First-principles data

1. Br2 Ca1 H4 Se2 (C2/m): r2SCAN average volume per atom 23.1 Å3/atom
2. chromium diselenide (Cmcm): r²SCAN+rVV10 average volume per atom 19.2 Å3/atom
3. In1 Ru2 Y3 (P4/mmm), -2% biaxial strain in the (110) plane: PBEsol average volume per atom 20.8 Å3/atom
4. Mg3 Sc1 (P6_3/mmc): r2SCAN average volume per atom 22.8 Å3/atom
5. Ge2 Rh1 Zn3 Zr3 (P-62m): r2SCAN average volume per atom 17.0 Å3/atom
6. C1 Ge2 Sn1 (R3m), at 6 GPa: r2SCAN average volume per atom 18.3 Å3/atom
7. Pb3 S2 Se4 Sn3 (C2), -1% biaxial strain in the (010) plane: PBEsol average volume per atom 26.1 Å3/atom
8. Al2 Cu2 Pd2 Ta1 Ti1 (P-4m2): SCAN average volume per atom 14.3 Å3/atom
9. Tl2PbICl3 (Cm): HSE06 average volume per atom 40.4 Å3/atom
10. Al1 Co7 (Fm-3m): MEAM (force field) average volume per atom 11.9 Å3/atom
11. Al4 As5 B1 (R3m): rev-vdW-DF2 average volume per atom 21.7 Å3/atom
12. Nb1 Pt1 Ti2 (Fm-3m): r2SCAN average volume per atom 15.9 Å3/atom
13. ZnAg2SiS4 (Pmn21): SevenNet-l3i5 (machine-learned potential) average volume per atom 21.4 Å3/atom
14. Sn1 V2 (I4/mmm), +2% biaxial strain in the (100) plane: r²SCAN+SOC average volume per atom 16.0 Å3/atom
15. CdHgSSe (P3m1): PBEsol+D3(BJ) average volume per atom 26.0 Å3/atom
16. Hf2 In3 Zr1 (Cmmm): HISS average volume per atom 21.5 Å3/atom